Q: What does ωB97X-D3(BJ) give for gaseous OsOF2⁻ (doublet, anion of: difluorooxoosmium)?
A: The Os–O interatomic distance is 1.680 Å, the central atom–ligand distance d(Os–F) is 1.938 Å, the angle subtended at Os by two F atoms is 81 degrees and the angle between the Os–F and Os–O bonds is 140 degrees.

Q: What does LC-ωPBE-D3(BJ)/SMD//B3LYP-D4 with no outer waters and a literature proton hydration energy give for the aqueous half-reaction [Cu(NO2)(H2O)5]⁺ + e⁻ ⇌ [Cu(NO2)(H2O)3] + 2 H2O (ligand, in any protonation state: nitrite) (remark: the same calculation in ωB97M-V/SMD missed its lab check; the method's mean absolute error on like measurements is 0.44 V)?
A: The E⁰ vs. standard hydrogen electrode is 0.70 V.

Q: What does rev-vdW-DF2 give for the reaction tmeda* → CH3N(CH2)CH2CH2N(CH3)CH3* + H* on Al/Co-terminated CoAl(110) (tmeda: tetramethylethylenediamine) (remark: not checked against measurements)?
A: The ΔE$_{rxn}$ (species adsorbed separately) is -0.42 eV.

Task: estimate the r²SCAN result for Mn on C's site in C in Fd-3m (in its lowest form at each charge).
Answer: isotropic elastic dipole in charge state -1 with the Fermi level at the VBM (positive for lattice expansion) 25.6 eV

Q: What does r2SCAN-D4/SMD//B3LYP-D4 give for the aqueous cleavage of the Si-O bond of Si(OH)3-OSiH3 (a cluster model of SiO2) by H2SO4 (3 further explicit waters, etchant at 1 mol/L, its parts already together, associative path) (remark: this method missed its lab check; the change with temperature is unreliable)?
A: The log10(k$_{Eyring}$/s⁻¹) per bond at 80 °C with 1 mol/L pre-associated etchant is 1.4 and the log10(k$_{Eyring}$/s⁻¹) per bond at 160 °C with 1 mol/L pre-associated etchant is 1.6.

Task: estimate the r2SCAN-D4/SMD//B3LYP-D4 result for the aqueous Si(OH)F$_{2}$-OSiH$_{3}$ + HF$_{2}$⁻ reaction (Si–O cleavage, SiO$_{2}$ cluster model) (6 extra explicit H2O, [etchant] = 1 M, associative pathway) (remark: this method missed its lab check).
Answer: free energy of activation ΔG$_{act}$ (25 °C, max. rise from reactants or any prior minimum, even off-path) 28.2 kJ mol⁻¹ and log10 of the pseudo-first-order Eyring rate constant per bond in s⁻¹ at 25 °C and 1 mol/L etchant 7.9

Q: What does r2SCAN+rVV10 give for one Ar atom in low-density a-SiO$_{2}$ (static geometry at the minimum-energy site of one simulation cell, centre 3.37 Å from the closest atom of the guest-free glass, closest contact Ar···O = 3.38 Å) (remark: the glass is a bond-switching model)?
A: The Bader charge on Ar is 0.00 e, the largest single-atom displacement of the glass network is 0.02 Å and the distortion energy of the glass matrix is 0.00 eV.

Q: What does r2SCAN on HSE06 geometries give for $\mathrm{Fe_{i}}$ in Si (charge 0, spin 1, about Td symmetry, nucleus: Si with 4 Si at 2.35 to 2.38 Å and 1 Fe at 2.74 Å, 2.74 Å from the atom with the most spin, mean of 6 alike)?
A: The N↑ − N↓ in the atom's Voronoi cell is -0.030 electrons.

Q: What does r²SCAN give for a Zn atom (neighbours O at 1.97, 2.00, 2.09, 2.10 and 2.12 Å; nearest metal Ga at 2.88 Å; 4.78 Å from the defect) at an O vacancy (charge +1; the missing O was bonded to 2 Ga and 1 Zn; nearest metals Ga at 1.9 Å, Zn at 2.2 Å, Ga at 2.9 Å, Ga at 3.0 Å and Ga at 3.6 Å) in a-GaZnO (Ga:Zn = 1:1) (remark: not checked against measurements; a learned potential made the glass; the isotropic part lacks core polarization; this form is never the stable one in HSE06)?
A: The ⁶⁷Zn Fermi contact coupling constant is 8.6 MHz, the smallest-magnitude ⁶⁷Zn A-tensor principal component is 6.1 MHz, the principal ⁶⁷Zn HFCC (middle in magnitude) is 8.1 MHz and the principal value of A(⁶⁷Zn) with the largest magnitude is 11.5 MHz.

Q: What does r2SCAN + T-matrix and Boltzmann transport give for $\mathrm{Li_{Hf}}$ in m-HfO$_{2}$ (q = -3, defect density 1×10²⁰ cm⁻³, without phonon-carrier scattering, orientational average) (remark: this method missed its lab check on dopants that give free carriers; the defect's scattering is probably a little low; the host's anharmonic force constants fit less well than usual; rough, as an atom is too loosely held to be harmonic)?
A: The κ$_{L}$ (300 K, boundary MFP 20 nm) is 4.32 W/m-K, the κ$_{L}$ (300 K, boundary MFP 100 nm) is 6.13 W/m-K and the κ$_{L}$ (300 K, boundary MFP 1000 nm) is 8.24 W/m-K.

Task: estimate the HSE06 ΔSCF on r2SCAN geometries result for a Ga atom (with a share of the trapped electrons; neighbours O at 1.84, 1.93 and 1.95 Å; nearest metal Zn at 2.34 Å; 1.53 Å from the defect) at an O vacancy (charge 0; the missing O was bonded to 1 Ga and 2 Zn; nearest metals Ga at 1.5 Å, Zn at 1.6 Å, Zn at 2.6 Å, Ga at 2.9 Å and Zn at 3.7 Å) in In-Ga-Zn oxide (amorphous, 1:3:6 metal atomic ratio) (remark: not checked against measurements; a learned potential made the glass; includes a lasting rearrangement of the glass).
Answer: ΔBE(Ga 2p) relative to the Ga mean in the defect-free film -0.98 eV

Q: What does ωB97M-V without VV10//ωB97X-D3(BJ) give for gaseous SiBr2I2 (name: dibromodiiodosilane)?
A: The magnitude of the dipole moment is 0.35 D.

Task: estimate the PBEsol on rescaled r2SCAN geometries result for a free-standing (10$\bar{1}$0) slab, 3.08 nm thick, of MoP in No. 187 (asymmetric slab of 22 atomic layers, P-terminated top surface, T = 300 K, transport along [0001]) (remark: not checked against measurements).
Answer: width-normalised ballistic conductance for a chemical potential shift of -0.2 eV 25.6 G₀/nm, width-normalised ballistic conductance for a chemical potential shift of -0.1 eV 23.7 G₀/nm, width-normalised ballistic conductance for a chemical potential shift of +0.1 eV 22.8 G₀/nm and width-normalised ballistic conductance for a chemical potential shift of +0.2 eV 22.1 G₀/nm

Q: What does ωB97X-D3(BJ) give for the IrF$_{6}$ + SiCl$_{4}$ → IrClF$_{5}$ + SiCl$_{3}$F TS (ligand exchange, gas phase) (quartet path, step 1 of 2)?
A: The imaginary frequency magnitude is 259 cm⁻¹, the r(F–Cl) for the extra bond linking the two reactants is 2.33 Å, the Mayer bond order of the extra fluorine–chlorine bond connecting the two reactant fragments is 0.26, the Σq_Hirshfeld (atoms of reactant 1) is -0.30 e and the net spin population on the first reactant fragment is 2.40.

Q: What does r²SCAN give for a Zn atom (bonded to 4 O; 3.37 Å from the defect) at interstitial H (charge +1; as a hydroxyl; nearest metals Zn at 2.4 Å, Zn at 2.6 Å, In at 2.7 Å, Ga at 3.0 Å and In at 3.0 Å) in amorphous InGaZnO4 (cooled at 270 K/ps) (remark: such values missed their lab check; a learned potential made the glass; includes a lasting rearrangement of the glass)?
A: The C_Q(⁶⁷Zn) is 25.3 MHz and the asymmetry parameter of the nuclear quadrupole interaction is 0.85.

Q: What does rev-vdW-DF2 give for HCN adsorbed on the N/Ti-terminated TiN(100) surface (remark: this method missed its lab check on binding energies)?
A: The harmonic free energy of adsorption at 10 Pa and 200 °C is 0.54 eV, the harmonic free energy of adsorption at 10 Pa and 300 °C is 0.79 eV and the harmonic free energy of adsorption at 10 Pa and 400 °C is 1.04 eV.

Task: estimate the DD-RSH-CAM result for $\mathrm{Si_{i}}$ in trigonal FOY (remark: the guest may have taken a host atom's site; this charge state isn't settled).
Answer: nearest-neighbour Si–O distance, charge state +4 1.62 Å

Task: estimate the PBEsol result for a rutile TiO$_{2}$ supercell (8 formula units) containing 1 oxygen vacancy and 2 La substituting for Ti (most stable configuration found, (110)-oriented film coherently strained on SnO$_{2}$, P1 symmetry, ideal rutile axes with a ≤ b) (remark: the same calculation in PBEsol on the r2SCAN+rVV10 structure missed its lab check; the rutile cell is probably only metastable; the rutile cell is partly reconstructed; for one orientation of the dopants).
Answer: electronic dielectric constant along a 4.77, high-frequency dielectric constant along b 4.88 and high-frequency dielectric constant along c 5.12

Task: estimate the DD-RSH-CAM result for $\mathrm{Pd_{Al}}$ in corundum (Al$_{2}$O$_{3}$).
Answer: most positive thermodynamically stable charge state 1 e and lowest thermodynamically stable charge state -3 e

Q: What does detailed balance with unit sticking on optB88-vdW//rev-vdW-DF2 give for NbI$_{3}$ adsorbed on the Si-terminated NbSi$_{2}$(10$\bar{1}$2) surface (remark: the same calculation in rev-vdW-DF2 missed its lab check on binding energies; the surface itself rearranges)?
A: The log10 k$_{des}$ (s⁻¹) at 200 °C is -32.7, the log10 k$_{des}$ (s⁻¹) at 300 °C is -23.7 and the log10 k$_{des}$ (s⁻¹) at 400 °C is -17.4.

Task: estimate the optB86b-vdW on r2SCAN geometries result for $\mathrm{Zn_{i}}$ in MoSi$_{2}$ in No. 139 (remark: not checked against measurements; may not be converged with the cell's size).
Answer: dissolution energy of Zn, referenced to bulk Zn 4.51 eV

Q: What does r²SCAN give for HfO$_{2}$ (polar orthorhombic Pca2₁) doped with Be on 3.12% of the cation sublattice and charge-balanced by vacancies on 1.56% of O sites (Hf$_{31}$BeO$_{63}$ SQS (one configuration), (111) film, in-plane strain +2% biaxial, single domain, long axis labelled 1, polarization axis labelled 3 with its sense taken from the fluorite parent) (remark: not checked against measurements)?
A: The piezoelectric stress coefficient e$_{33}$ is -1.74 C/m2, the piezoelectric stress coefficient e$_{31}$ is -2.90 C/m2, the piezoelectric stress coefficient e$_{32}$ is -1.72 C/m2, the piezoelectric stress coefficient e$_{15}$ is -0.35 C/m2 and the piezoelectric stress coefficient e$_{24}$ is 0.55 C/m2.

Task: estimate the PBEsol result for the CoSi$_{2}$/Cl/CoSi$_{2}$ stack (fluorite (111) leads, both Si-terminated, 8.2 Cl atoms/nm²) (stacking from bottom to top, close-packed rows parallel, leads aligned) (remark: the same calculation in r2SCAN missed its lab check; an idealized interface; a small or negative work is unsure; a lower structure may exist).
Answer: work of separation at the weakest cut 0.05 J/m²

Q: What does optB88-vdW//rev-vdW-DF2 give for CH$_{3}$CHI adsorbed on the Cu(111) surface (remark: the same calculation in rev-vdW-DF2 missed its lab check)?
A: The formation energy relative to CH$_{4}$(g), HI(g) and H$_{2}$(g) is 1.38 eV.